Calculated properties

Task: estimate the rev-vdW-DF2 result for the H2O* → OH* + H* step on rhodium(111) carrying 2.5 preadsorbed N,N'-dimethylacetamidinate (Me-amd) ligands per nm² (1.57 nm² cell, Me-amd: N,N'-dimethylacetamidinate).
Answer: O-H bond length in the transition state (breaking bond) 1.52 Å, rigid-slab imaginary frequency at the first-order saddle point, given as a positive number 910 cm⁻¹, net adsorbate charge at the transition state from Bader analysis -0.34 e and change in forward activation energy on including zero-point energy -0.16 eV

Q: What does rev-vdW-DF2 give for the reaction HCOOH* → HCOO* + H* on Ru(0001) precovered with 1.3 (Cp) per nm² (1.59 nm² cell)?
A: The O-H bond length in the transition state (breaking bond) is 1.36 Å, the rigid-slab imaginary frequency at the first-order saddle point, given as a positive number is 1007 cm⁻¹, the net adsorbate charge at the transition state from Bader analysis is -0.42 e and the change in forward activation energy on including zero-point energy is -0.18 eV.

Q: What does rev-vdW-DF2 give for H2O2(ad) → OOH(ad) + H(ad) on Cp/Ir(111) (Cp precoverage 1.9 × 10¹⁴ cm⁻²) (1.61 nm² cell) (remark: the layer has a lower arrangement that the search missed)?
A: The O-H bond length in the transition state (breaking bond) is 1.38 Å, the rigid-slab imaginary frequency at the first-order saddle point, given as a positive number is 1044 cm⁻¹, the net adsorbate charge at the transition state from Bader analysis is -0.29 e and the change in forward activation energy on including zero-point energy is -0.18 eV.

Task: estimate the rev-vdW-DF2 result for the reaction CH3CH(CH3)OH* → CH3CH(CH3)O* + H* on Mo(110) precovered with 1.7 C6H6 per nm² (1.75 nm² cell).
Answer: O-H bond length in the transition state (breaking bond) 1.18 Å, rigid-slab imaginary frequency at the first-order saddle point, given as a positive number 1038 cm⁻¹, net adsorbate charge at the transition state from Bader analysis -0.41 e and change in forward activation energy on including zero-point energy -0.17 eV

Q: What does rev-vdW-DF2 give for the reaction CHOH* → HCO* + H* on N-terminated ε-TaN(10-11)?
A: The O-H bond length in the transition state (breaking bond) is 1.17 Å, the rigid-slab imaginary frequency at the first-order saddle point, given as a positive number is 1064 cm⁻¹, the net adsorbate charge at the transition state from Bader analysis is -0.89 e and the change in forward activation energy on including zero-point energy is -0.14 eV.